Task: estimate the DFT-HSE06 result for a regular O atom (as a self-trapping site) near the interface of amorphous Al2O3 on amorphous InGaZn4O7 (5.6 Å into the amorphous InGaZn4O7 from interface 1, at a site bonded to 1 In + 2 Zn) (remark: one site in one model; the glass itself may hold the carrier; this method missed its lab check).
Answer: transition level above valence band of amorphous InGaZn4O7 (+1/0) 0.18 eV, transition level below conduction band of amorphous InGaZn4O7 (+1/0) 2.30 eV, transition level above valence band of amorphous Al2O3 (+1/0) -0.13 eV and transition level below conduction band of amorphous Al2O3 (+1/0) 5.57 eV